the dissociative attachment process e + SnHI₂ → H⁻ + SnI₂ in the gas phase was studied in CCSD(T)//ωB97X-D3(BJ) (remark: not checked against measurements), where its 0 K thermochemical limit for the reaction equals 0.47 eV.
Within r2SCAN-D4//ωB97X-D3(BJ), the gas-phase dissociative electron attachment e⁻ + Rh(MeCp)(CO) → Rh(MeCp)⁻ + CO (remark: not checked against measurements; a ground state's spin is unsure) is found to have a 0 K thermochemical limit for the reaction of 1.66 eV.
the gas-phase DEA reaction ZrCl₃(NH₂) + e⁻ → ZrCl₂(NH₂)⁻ + Cl was studied in B2GP-PLYP-D3(BJ)//ωB97X-D3(BJ) (remark: not checked against measurements), where its 0 K thermochemical limit for the reaction equals 4.10 eV.
Within ωB97M-V//ωB97X-D3(BJ), dissociative ionization of gas-phase MoO₂F₂ by electron impact to give MoOF₂⁺ + O + 2e⁻ (remark: not checked against measurements) is found to have a 0 K thermochemical limit for the reaction of 15.68 eV.
Within B2GP-PLYP-D3(BJ)//ωB97X-D3(BJ), the gas-phase dissociative ionization e⁻ + BCpCl2 → BCpCl⁺ + Cl + 2 e⁻ (remark: not checked against measurements) is found to have a 0 K thermochemical limit for the reaction of 10.01 eV.
Within r2SCAN-D4//ωB97X-D3(BJ), the gas-phase dissociative ionization e⁻ + NMe2Pr → CH2NMe2 + C2H5⁺ + 2 e⁻ (parent molecule: N,N-dimethylpropylamine) is found to have a 0 K thermochemical limit for the reaction of 11.26 eV.
the gas-phase dissociative ionization e⁻ + SiCl → Si + Cl⁺ + 2 e⁻ was studied in PBE0-D3(BJ)//ωB97X-D3(BJ) (remark: not checked against measurements), where its 0 K thermochemical limit for the reaction equals 17.39 eV.
Within PBE0-D3(BJ)//ωB97X-D3(BJ), the gas-phase dissociative ionization e⁻ + Rh(MeCp)(CO) → Rh(CO)⁺ + MeCp + 2 e⁻ (remark: not checked against measurements; a ground state's spin is unsure) is found to have a 0 K thermochemical limit for the reaction of 10.69 eV.
the polar dissociation of an isolated Hf(NH₂)₄ molecule to Hf(NH₂)₃⁺ and NH₂⁻ by electron impact was studied in ωB97M-V//ωB97X-D3(BJ) (remark: not checked against measurements), where its 0 K thermochemical limit for the reaction equals 9.72 eV.
Within r2SCAN-D4//ωB97X-D3(BJ), the gas-phase dissociative ionization e⁻ + Si(iPr)F3 → Si(iPr)F2 + F⁺ + 2 e⁻ (remark: not checked against measurements) is found to have a 0 K thermochemical limit for the reaction of 24.38 eV.
Within PBE0-D3(BJ)//ωB97X-D3(BJ), the gas-phase dipolar dissociation e⁻ + Ge(SiCl₃)Cl₃ → GeCl₃⁻ + SiCl₃⁺ + e⁻ (remark: not checked against measurements) is found to have a 0 K thermochemical limit for the reaction of 7.04 eV.
Within ωB97M-V//ωB97X-D3(BJ), the gas-phase dissociative ionization e⁻ + IrCp(NCMe) → Ir(NCMe) + Cp⁺ + 2 e⁻ (NCMe: acetonitrile) (remark: not checked against measurements) is found to have a 0 K thermochemical limit for the reaction of 11.76 eV.